First-principles data

Q: What does HSE06 give for a Ru interstitial in hexagonal GaN (each chemical potential set to the energy per atom of the pure element) (remark: a lower state may be missing; a hybrid suits this metal reservoir poorly; not checked against measurements)?
A: The defect formation energy at mid-gap is 6.09 eV, the equilibrium charge state for a mid-gap Fermi level is 2 e, the formation energy at the VBM for charge state +2 is 2.88 eV and the formation energy at the VBM for charge state 0 is 8.01 eV.

Task: estimate the HSE06 result for Mg at the Al position in α-Al2O3 (#167) (charge 0, spin 1/2, about C1 symmetry, nucleus: O with 3 Al at 1.81 to 1.93 Å and 1 Mg at 1.94 Å, 2.95 Å from the atom with the most spin).
Answer: ¹⁷O A_iso -1.29 MHz, electron–nuclear dipolar coupling constant T for ¹⁷O (A∥ = A_iso + 2T) -3.66 MHz, ¹⁷O nuclear quadrupole coupling e²Qq/h 2.52 MHz, electric field gradient asymmetry parameter 0.36, Voronoi spin population of the atom 0.019 electrons and site-projected net spin of p character (PAW sphere) 0.017 electrons

Task: estimate the r²SCAN-D4//ωB97X-D3(BJ) result for the gas-phase dissociative electron attachment e⁻ + InCl2(OtBu) → InCl(OtBu) + Cl⁻ (remark: not checked against measurements).
Answer: reaction threshold energy from thermochemistry at 0 K 0.06 eV

Q: What does r²SCAN+rVV10 give for the band of the Ge-H stretch of GeH bonded to Ge and two Si (one mode per cell) at the reacting site before the step Cl* + H* → HCl(g) (at the two atoms of one dimer (Ge-Cl and Ge-H)) on otherwise unpassivated Si(001)-2×1 surface (2.4 nm² surface cell) (remark: not checked against measurements; this method's intensities are noisy on Si and Ge, and weak ones by twofold or more)?
A: The per-cell infrared absorption intensity for light polarized normal to the surface is 14 km/mol.

Q: What does B2GP-PLYP-D3(BJ)//ωB97X-D3(BJ) give for the gas-phase dissociative ionization e⁻ + BMe2F → BMeF + CH3⁺ + 2 e⁻ (remark: not checked against measurements)?
A: The reaction threshold energy from thermochemistry at 0 K is 14.20 eV.

Task: estimate the LAK result for orthorhombic Na2Tl (#20) (r2SCAN-relaxed structure, a < c < b).
Answer: v_F (Fermi-surface average) 3.39 ×10⁵ m/s

Task: estimate the harmonic transition-state theory on r²SCAN+rVV10//rev-vdW-DF2 result for the reaction Mo(N(CH3)2)3(NH3)* → Mo(N(CH3)2)3* + NH3* on Mo/N-terminated β-Mo2N(001) (remark: the same calculation in rev-vdW-DF2 missed its lab check on barriers; the program warned about an electronic state).
Answer: log10 k_b (s⁻¹ per site, unit coverages) at 300 °C -3.5

Task: estimate the PBEsol ΔSCF on r²SCAN+rVV10 geometries result for an N atom (in C9H16HfN2; bonded to 2 C and Hf; accepting an H bond from O) of the adsorbed product of the step O-Hf(C5H5)(NMe2)2* + H → O-Hf(C5H5)(NMe2)(NMeCH2)* + H2 (earlier: HfCp(NMe2)3 binds at O-H and loses NMe2 as HNMe2) on silanol-terminated SiO2 (α-cristobalite, (101) face) with 4.9 single ≡Si–OH sites per nm² (coverage 0.61 × 10¹⁴ cm⁻²) (remark: not checked against measurements; the product may have lower forms).
Answer: nitrogen 1s binding energy relative to that of N bonded to 2 C and one Hf in cyclopentadienyl tris(dimethylamino)hafnium vapour 0.50 eV